First-principles data

Q: What does r²SCAN+rVV10 give for C5H6N2O4 (P-1)?
A: The formation energy is -0.53 eV atom⁻¹.

Q: What does r2SCAN give for LaYNi<sub>4</sub>Sn<sub>2</sub> (P-6m2, no. 187)?
A: The optical reflectivity R at 450 nm is 41 %, the optical reflectivity R at 550 nm is 47 %, the optical reflectivity R at 633 nm is 51 % and the optical reflectivity R at 650 nm is 51 %.

Q: What does r2SCAN give for Sc2ZrAs2 (P4/mbm)?
A: The 400–700 nm absorption cross section per volume of a sphere in water in the small-particle limit is 13 μm²/μm³ and the 700–1350 nm absorption cross section per volume of a sphere in water in the small-particle limit is 6.5 μm²/μm³.

Task: estimate the r2SCAN result for Ni<sub>2</sub>PdZn<sub>8</sub> (C2/m, no. 12).
Answer: Im ε<sub>inter</sub> at ħω = 0.5 eV 82, Im ε<sub>inter</sub> at ħω = 0.75 eV 47, Im ε<sub>inter</sub> at ħω = 1 eV 28, Im ε<sub>inter</sub> at ħω = 1.25 eV 20, Im ε<sub>inter</sub> at ħω = 1.5 eV 15 and Im ε<sub>inter</sub> at ħω = 2 eV 17

Q: What does r2SCAN give for orthorhombic Cu2TeSeS2 (Cmc21)?
A: The energy separation between the two highest valence bands is 0.01 eV.

Task: estimate the r²SCAN+U result for Sr2CuRuO6 (I4/m).
Answer: plasma frequency 1.46 eV, root-mean-square Fermi velocity 1.43 ×10⁵ m/s, λ × ρ<sub>0</sub> 35.9 ×10⁻¹⁶ Ω m², lowest plasma frequency ω<sub>p</sub> 1.30 eV, largest principal plasma frequency 1.54 eV and resistivity–mean free path product along the best axis 34.7 ×10⁻¹⁶ Ω m²

Task: estimate the r2SCAN result for Sr4Sb2O9 (P21/c).
Answer: ΔE<sub>hull</sub> 11 meV per atom, E<sub>coh</sub> per atom 5.05 eV atom⁻¹, ρ 5.69 g/cm^3 and formation energy per atom including spin-orbit coupling -2.521 eV atom⁻¹

Task: estimate the r²SCAN+rVV10 result for Y<sub>8</sub>Ge<sub>3</sub>AsTe<sub>4</sub> (R-3m, no. 166).
Answer: shear modulus 46.3 GPa, elastic modulus 114 GPa, Poisson's ratio 0.23, ρ 5.77 g/cm^3, bulk modulus under hydrostatic loading 69.0 GPa and universal anisotropic index 0.63

Q: What does r2SCAN give for TaV<sub>4</sub>Al<sub>3</sub> (Pmmm, no. 47)?
A: The tantalum 5d occupation number per atom is 4.2, the band center ε_5d − E<sub>F</sub> of occupied Ta states is -2.23 eV, the vanadium 3d occupation number per atom is 3.9, the band center ε_3d − E<sub>F</sub> of occupied V states is -1.57 eV, the aluminum 3p occupation number per atom is 2.5 and the band center ε_3p − E<sub>F</sub> of occupied Al states is -3.34 eV.

Task: estimate the r2SCAN result for FeIr<sub>5</sub>Al<sub>4</sub> (P4/mmm, no. 123).
Answer: real part of the dielectric function at 633 nm 5.5 and imaginary part of the dielectric function at 633 nm 17

Task: estimate the r2SCAN result for Mo<sub>2</sub>Ru<sub>6</sub>B (Fm-3m, no. 225).
Answer: 400–700 nm absorption cross section per volume of a sphere in water in the small-particle limit 7.4 μm²/μm³ and 700–1350 nm absorption cross section per volume of a sphere in water in the small-particle limit 2.0 μm²/μm³

Task: estimate the r²SCAN+U result for CaLaFeMoO<sub>6</sub> (Pc, no. 7).
Answer: electron mass 4° off the c-axis 3.5 m₀, m<sub>e</sub>* along b 5.3 m₀ and m<sub>e</sub>* (4° from a*) 6.1 m₀